DFT (r2SCAN) run on Cu2Ni2InSb (space group Imm2), 1 + 1 superlattice finished: mean distance from Ni to its 6 nearest neighbours = 2.505 Å